Computed values

When Cd4HgSeTe4 (I-4) (-1.2% strain applied along the [110] axis) is calculated with HSE06, the calculated band gap is 1.11 eV. When Cd2GeSiP4 (I-4) is calculated with HSE06, the E_form is -0.22 eV per atom. When AgSnSb (F-43m) (+2.25% strain applied along the [001] axis) is calculated with HSE06, the total energy per atom referenced to zero strain is 2.518 meV per atom and the uniaxial tensile stress (negative in compression) is 1.085 GPa. We ran LDA on CaPdSiN (P4/nmm) and found that its E_form is -1.17 eV per atom. We ran HSE03 on ZrTa (P4/nmm) (remark: without LO-TO splitting) and found that its highest optical phonon frequency at Γ is 179 cm^-1. When Zn5HgS2Te4 (P3m1) is calculated with PET-OMat-S (machine-learned potential), the E_form is -0.45 eV per atom. We ran vdW-DF3-opt1 on Cd2HgS3 (P3m1) and found that its calculated band gap is 0.27 eV. When Sr2AlNbO6 (Fm-3m) (+2% biaxial strain in the (001) plane) is calculated with r²SCAN, the total energy per atom referenced to zero strain is 9.330 meV per atom and the direction-averaged in-plane stress σip (positive for tension) is 6.346 GPa. We ran r²SCAN on V2S (P4/nmm) and found that its average DOS within approximately ±0.4 eV of the Fermi level is 0.663 states/eV per atom. When ScNbMoGa (Cmm2) is calculated with r²SCAN, the length of lattice vector a is 4.727 angstrom, the unit cell dimension b is 4.734 angstrom, the lattice constant c is 6.288 angstrom, the mass density is 7.163 g cm⁻³, the average nearest-neighbor distance ⟨dNN⟩ is 2.793 angstrom and the mean nearest-neighbour (NN) distance of scandium for a coordination number of 14 is 3.064 angstrom. When Tl2Au2Se3S (Amm2) is calculated with WC (remark: doubtful: it includes the strain energy of another functional's geometry), the E_form is -0.14 eV per atom. We ran SevenNet-0 (machine-learned potential) on Zr3TeSe2 (R32) and found that its compression modulus is 106 GPa.